When Zr₅SbAs₂ (space group I4/mcm, tetragonal) is calculated with r²SCAN, the interband part of Im ε(ω) at a photon energy of 0.5 eV is 71, the interband part of Im ε(ω) at a photon energy of 0.75 eV is 47, the interband part of Im ε(ω) at a photon energy of 1 eV is 42, the interband part of Im ε(ω) at a photon energy of 1.25 eV is 30, the interband part of Im ε(ω) at a photon energy of 1.5 eV is 24 and the interband part of Im ε(ω) at a photon energy of 2 eV is 17.
When Y₂Ir₂Al₃ (space group C2/m, monoclinic) is calculated with r²SCAN, the interband part of Im ε(ω) at a photon energy of 0.5 eV is 40, the interband part of Im ε(ω) at a photon energy of 0.75 eV is 41, the interband part of Im ε(ω) at a photon energy of 1 eV is 32, the interband part of Im ε(ω) at a photon energy of 1.25 eV is 23, the interband part of Im ε(ω) at a photon energy of 1.5 eV is 19 and the interband part of Im ε(ω) at a photon energy of 2 eV is 13.
We ran r2SCAN+rVV10 on BaMgZnBi₂ (space group P3m1, trigonal) and found that its interband part of Im ε(ω) at a photon energy of 0.5 eV is 3.1, its interband part of Im ε(ω) at a photon energy of 0.75 eV is 2.8, its interband part of Im ε(ω) at a photon energy of 1 eV is 2.9, its interband part of Im ε(ω) at a photon energy of 1.25 eV is 3.7, its interband part of Im ε(ω) at a photon energy of 1.5 eV is 5.1 and its interband part of Im ε(ω) at a photon energy of 2 eV is 13.
When MgSn₅ (space group C2/m, monoclinic) is calculated with r²SCAN, the interband part of Im ε(ω) at a photon energy of 0.5 eV is 177, the interband part of Im ε(ω) at a photon energy of 0.75 eV is 125, the interband part of Im ε(ω) at a photon energy of 1 eV is 86, the interband part of Im ε(ω) at a photon energy of 1.25 eV is 59, the interband part of Im ε(ω) at a photon energy of 1.5 eV is 39 and the interband part of Im ε(ω) at a photon energy of 2 eV is 22.
When Ba2Pt3AgIn4 (space group P-4m2) is calculated with r²SCAN, the interband part of Im ε(ω) at a photon energy of 3 eV is 7.3 and the interband part of Im ε(ω) at a photon energy of 5 eV is 5.0.
We ran r²SCAN on La₂CuZnSi₂ (space group P-6m2, hexagonal) and found that its interband part of Im ε(ω) at a photon energy of 3 eV is 11 and its interband part of Im ε(ω) at a photon energy of 5 eV is 9.4.
We ran r²SCAN on ZrPt₇Ge₂ (space group I4/mmm, tetragonal) and found that its interband part of Im ε(ω) at a photon energy of 3 eV is 19 and its interband part of Im ε(ω) at a photon energy of 5 eV is 10.
We ran r2SCAN+rVV10 on ordered In₀.₇₅Ga₀.₂₅Te (space group I-42m, tetragonal) and found that its interband part of Im ε(ω) at a photon energy of 0.5 eV is 0.05, its interband part of Im ε(ω) at a photon energy of 0.75 eV is 0.13, its interband part of Im ε(ω) at a photon energy of 1 eV is 0.99, its interband part of Im ε(ω) at a photon energy of 1.25 eV is 2.2, its interband part of Im ε(ω) at a photon energy of 1.5 eV is 4.2 and its interband part of Im ε(ω) at a photon energy of 2 eV is 7.7.
When Sc₂VAl₃ (space group R-3m, rhombohedral) is calculated with r²SCAN, the interband part of Im ε(ω) at a photon energy of 0.5 eV is 33, the interband part of Im ε(ω) at a photon energy of 0.75 eV is 26, the interband part of Im ε(ω) at a photon energy of 1 eV is 32, the interband part of Im ε(ω) at a photon energy of 1.25 eV is 32, the interband part of Im ε(ω) at a photon energy of 1.5 eV is 27 and the interband part of Im ε(ω) at a photon energy of 2 eV is 23.
We ran r²SCAN on Ti₂Mn (space group I4/mmm, tetragonal) and found that its interband part of Im ε(ω) at a photon energy of 3 eV is 25 and its interband part of Im ε(ω) at a photon energy of 5 eV is 9.4.
We ran r²SCAN on MgCu₇ (space group Fm-3m, cubic) and found that its interband part of Im ε(ω) at a photon energy of 3 eV is 6.3 and its interband part of Im ε(ω) at a photon energy of 5 eV is 6.5.
When SnTeSe (space group Pnma, orthorhombic) is calculated with r2SCAN+rVV10, the interband part of Im ε(ω) at a photon energy of 0.5 eV is 26, the interband part of Im ε(ω) at a photon energy of 0.75 eV is 15, the interband part of Im ε(ω) at a photon energy of 1 eV is 22, the interband part of Im ε(ω) at a photon energy of 1.25 eV is 28, the interband part of Im ε(ω) at a photon energy of 1.5 eV is 21 and the interband part of Im ε(ω) at a photon energy of 2 eV is 14.